First-principles data

1. NaSO4 (No. 2): r2SCAN formation energy per atom -1.58 eV atom⁻¹
2. PbSi6CGe6 (No. 8): PET-OMAD-S (machine-learned potential) formation energy per atom 0.18 eV atom⁻¹
3. Fe4Pt3Pd (No. 47): r2SCAN+rVV10 (remark: doubtful: it includes the strain energy of another functional's geometry) formation energy per atom -0.29 eV atom⁻¹
4. Mn4AlC2As (P-6m2), spins ferromagnetic: HSE06 (remark: doubtful) formation energy per atom 0.20 eV atom⁻¹
5. C8H9BrN2O3 (No. 2): SevenNet-0+D3(BJ) (machine-learned potential) (remark: doubtful: it relaxed to a cell whose proportions differ from the given one's by over 8%) formation energy per atom -0.41 eV atom⁻¹
6. Mg6Pd8PbAs (No. 10): PBEsol formation energy per atom -0.60 eV atom⁻¹
7. TaMnIrNi (No. 47): HSE06 (remark: doubtful: it includes the strain energy of another functional's geometry) formation energy per atom -0.28 eV atom⁻¹
8. CeRu2Sb2 (No. 139): HSE06 (remark: doubtful: it includes the strain energy of another functional's geometry) formation energy per atom -0.84 eV atom⁻¹